Calculations on an unsupported (10-11) film with a thickness of 0.78 nm, made of TaSi2 (tantalum disilicide) in P6222, no. 180 (20 atomic layers, both faces Si-terminated and cut 0.67 Å above the next Si layer, 300 K, current along [1-210]) with PBEsol + non-self-consistent spin-orbit coupling on rescaled r2SCAN geometries (remark: not checked against measurements) yield a width-normalized ballistic conductance at ΔEF = -0.2 eV of 2.70 G₀/nm, a width-normalized ballistic conductance at ΔEF = -0.1 eV of 2.19 G₀/nm, a width-normalized ballistic conductance at ΔEF = +0.1 eV of 1.49 G₀/nm and a width-normalized ballistic conductance at ΔEF = +0.2 eV of 1.82 G₀/nm.

Calculations on an unsupported (100) film with a thickness of 0.67 nm, made of NbP (niobium phosphide) in I41md, no. 109 (4 atomic layers, with 2.6 N atoms/nm² adsorbed in an ordered layer on the top face, 300 K, current along [010]) with r2SCAN (remark: not checked against measurements; magnetic here, unlike the bulk, perhaps spuriously; functionals differ widely on its moments) yield a width-normalized ballistic conductance at ΔEF = -0.2 eV of 2.70 G₀/nm, a width-normalized ballistic conductance at ΔEF = -0.1 eV of 2.90 G₀/nm, a width-normalized ballistic conductance at ΔEF = +0.1 eV of 2.68 G₀/nm and a width-normalized ballistic conductance at ΔEF = +0.2 eV of 2.90 G₀/nm.

With r2SCAN, we obtain for a free-standing 0.42 nm thick (01-12) film of Pt2Al3 in P-3m1 (6 atomic layers, 300 K, current along [01-1-1]) (remark: not checked against measurements) a conductance per unit width in the ballistic limit of 2.63 G₀/nm, a Sharvin conductance per unit cross section GSh/A of 0.482 ×10¹⁵ S/m², a ballistic conductance per unit area normalised by its bulk value of 1.09 and a conductivity normalised by its bulk value at the same constant τ of 0.602.

With PBEsol on rescaled r2SCAN geometries, we obtain for an unsupported (101) film with a thickness of 3.09 nm, made of Os2Al3 in I4/mmm, no. 139 (51 atomic layers, both faces Al-terminated and cut 0.59 Å above the next Al layer, 300 K, current along [010]) (remark: not checked against measurements; functionals differ widely on its moments) a width-normalized ballistic conductance at ΔEF = -0.2 eV of 26.9 G₀/nm, a width-normalized ballistic conductance at ΔEF = -0.1 eV of 22.9 G₀/nm, a width-normalized ballistic conductance at ΔEF = +0.1 eV of 20.3 G₀/nm and a width-normalized ballistic conductance at ΔEF = +0.2 eV of 16.9 G₀/nm.